First-principles data

Ge4 Pd3 Ru1 [Pm] (ε_biax = +2% in the (001) plane) was studied in DFT (PBEsol), where its cell volume per atom equals 16 A^3/atom.

Al3 As5 B1 In1 [R3m] (shear strain of +1.5% between the [112̄0] and [11̄00] directions) was studied in HSE06 hybrid DFT, where its calculated energy band gap equals 0.2 eV.

Within MACE-MPA-0 (machine-learned potential), As3 Pb1 Pd4 Sr2 [P4̄m2] (ε_biax = -0.75% in the (110) plane) is found to have a cell volume per atom of 21 A^3/atom.

Sr4As2ClBr [P-1] (P2/m order) was studied in HSE06 hybrid DFT, where its calculated energy band gap equals 2.1 eV.

N2 Rb1 V1 [Fd3̄m] was studied in HSE06 hybrid DFT, where its calculated energy band gap equals 1.3 eV.

Ga2 Ge3 S3 Te3 [R3m] was studied in rVV10, where its cell volume per atom equals 25 A^3/atom.

Pt1 Se1 Te1 [P3̄m1] was studied in rev-vdW-DF2, where its cell volume per atom equals 23 A^3/atom.

Sr2CdPBi [P4/mmm] was studied in HSE06 hybrid DFT, where its density of electronic states g(E) within roughly 0.2 eV on either side of the Fermi level equals 0.135 states/eV per atom.

Al4 In2 P1 Sb5 [Cm] was studied in HSE06 hybrid DFT, where its calculated energy band gap equals 1.0 eV.

rutile VO₂ (moments aligned in the same direction) was studied in PBEsol+SOC, where its magnetic moment equals 0.3 μ_B/atom.

Within SevenNet-0 (machine-learned potential), Cd2 In1 Rh3 [P4/mmm] is found to have an elastic modulus C44 of 63.99 GPa, a VRH Poisson's ratio of 0.375, a vL (polycrystal) of 4.325 km/s, a shear sound speed (polycrystalline) of 1.935 km/s and a Debye temperature derived from elastic moduli of 253.0 K.

Within r2SCAN meta-GGA, Hg2 Pb1 S6 Zn3 [P1] (same cell size and shape as Zn₃CdHg₂S₆) is found to have an arithmetic mean of the Voigt and Reuss shear moduli of 11.30 GPa, a Young's modulus (Voigt–Reuss–Hill average) of 32.29 GPa, a VRH Poisson's ratio of 0.429, a vL (polycrystal) of 3.843 km/s and a shear sound speed (polycrystalline) of 1.356 km/s.

Ba1 Cu1 F2 O2 Sr1 [Cmcm] was studied in r2SCAN meta-GGA, where its density of electronic states g(E) within roughly 0.4 eV on either side of the Fermi level equals 0.115 states/eV per atom, its arithmetic mean of the Voigt and Reuss shear moduli equals 42.87 GPa, its Young's modulus (Voigt–Reuss–Hill average) equals 111.6 GPa, its VRH Poisson's ratio equals 0.301, its vL (polycrystal) equals 5.256 km/s and its shear sound speed (polycrystalline) equals 2.803 km/s.

Mo2Co3Al [Cmmm] was studied in r2SCAN meta-GGA, where its cell volume per atom equals 12 A^3/atom.

Pd1 Sc2 Si2 [C2/m] (under uniaxial strain of +2.4% in the [001] direction, other dimensions fixed) was studied in r2SCAN meta-GGA, where its E(ε) − E(0) equals 6.006 meV atom⁻¹ and its uniaxial stress σ (positive in tension) equals 4.532 GPa.

Ge1 Hf2 O8 Zr1 [Cmmm] was studied in r2SCAN meta-GGA, where its cell volume per atom equals 12 A^3/atom.

Hf4SnS3Se7 [P3m1] (+1.6% uniaxial strain along [1-100], other dimensions held) was studied in r2SCAN+D3(BJ), where its E(ε) − E(0) equals 2.392 meV atom⁻¹ and its uniaxial stress σ (positive in tension) equals 2.045 GPa.

Within BLYP, Co3 Fe2 [P3m1] is found to have a calculated energy band gap of 0.0 eV.

Within DFT (PBEsol), Hf1 Mg1 O3 [P4mm] (remark: without LO-TO splitting) is found to have a maximum zone-center phonon frequency (no LO-TO splitting) of 655 1/cm.

Al2 As4 Ca2 Sr1 [C2/m] was studied in HSE06 hybrid DFT (remark: doubtful: it includes the strain energy of another functional's geometry), where its heat of formation equals -1.0 eV/atom.

Within rSCAN, Hg1 Mg2 O3 [P2/m] (same cell size and shape as Mg₂CdO₃) is found to have a median energy of optical transitions of 6.506 eV.

WC-type NbN [P6̄m2] (shear strain of +3% between the [0001] and [112̄0] directions) was studied in TASK, where its density of electronic states g(E) within roughly 0.2 eV on either side of the Fermi level equals 0.077 states/eV per atom.

Within SevenNet-0 (machine-learned potential), Ti4InSn [P-6m2] (remark: without LO-TO splitting) is found to have a maximum zone-center phonon frequency (no LO-TO splitting) of 228 1/cm.

Within MN15-L, Ru8 Si1 [I4/mmm] is found to have a calculated energy band gap of 0.0 eV.